Ni substituting for Cu at the Σ5 (310)[001] symmetric tilt grain boundary in θ-CuAl2, segregant areal density 1.1 nm^-2 | PBEsol + Landauer transport (remark: the same calculation in r2SCAN missed its lab check on pure metals' clean boundaries; may include another fault beside the boundary; may not be converged) | solute-induced increase in specific grain boundary resistance: 0.010 fΩ m² | specific resistance: 0.457 fΩ m² | mean electron reflection probability: 30.4 % | ballistic Landauer conductance per unit area: 0.6656 ×10¹⁵ S/m²
Mn at the Σ5 (001) twist grain boundary in bcc Mo, substituting for Mo, 2.01 solute atoms per nm² | LDA + Landauer transport (remark: the same calculation in r2SCAN missed its lab check on pure metals' clean boundaries; what a magnetic solute adds depends strongly on the functional; the functionals differ on the solute's moment; may not be converged; its magnetic state is unsure) | solute-induced increase in specific grain boundary resistance: 0.010 fΩ m² | specific resistance: 1.06 fΩ m² | mean electron reflection probability: 57.7 % | ballistic Landauer conductance per unit area: 0.5444 ×10¹⁵ S/m²